Simulation summary

formula	space group	case	theory	remark	result
IGZO	#10	Si(Ga)–O(i) pair, Ga and Zn ordered in rows, charge -1, C1 symmetry, local vibrational mode: the 4th highest of 4, mainly a stretch of O-Si	r2SCAN	-	modal KE fraction (O neighbour, 1.72 Å from defect Si) 0.52; fractional contribution of the defect's silicon atom to the kinetic energy of the mode 0.17; squared amplitude of the normalized mass-weighted eigenvector on an O atom close to the defect 0.09; modal KE fraction (O neighbour, 1.89 Å from defect Si) 0.05; modal KE fraction (O neighbour, 1.66 Å from defect Si) 0.04; modal KE fraction (O neighbour, 1.70 Å from defect Si) 0.03
a-HfO2 slab with 6.7 surface OH per nm²	-	reaction O-H* + Ru(tmm)(CO)3 → O-Ru(CO)3(tmm·H)* (Ru(tmm)(CO)3 = tricarbonyl(trimethylenemethane)ruthenium) at a full inhibitor layer of aniline (bound by aniline + OH* → C6H6N* + H2O; 4.2 per nm²), less one molecule per cell,, 1.19 nm² surface unit cell, gas-phase pressure of 10 Pa	transition-state theory on optB88-vdW//r2SCAN+rVV10	not checked against measurements; one patch of a glass that a learned potential made; the product can fall back, so it assumes a further step that takes 1 s; with estimated vibrations	log10 of the net rate per site in s⁻¹ at 150 °C, ignoring competing reactions -29.9; log10 of the net rate per site in s⁻¹ at 250 °C, ignoring competing reactions -25.3; log10 of the net rate per site in s⁻¹ at 350 °C, ignoring competing reactions -23.5
gaseous VO(OH)3	-	name: trihydroxooxovanadium	binary-encounter-Bethe (BEB) theory on Hartree-Fock orbitals with an ωB97M-V threshold	not checked against measurements; Hartree-Fock's electronic state may differ from DFT's	maximum total electron ionization cross section σ_max 9.18 Å²; electron energy at the peak of the ionisation cross section 102 eV
H2 adsorbed on Mo(110) precovered with 2.3 C6H6 per nm²	-	1.75 nm² cell	rev-vdW-DF2	-	shortest H–Mo bond length between adsorbate and surface 1.89 angstrom; intra-adsorbate H–H bond length 0.90 angstrom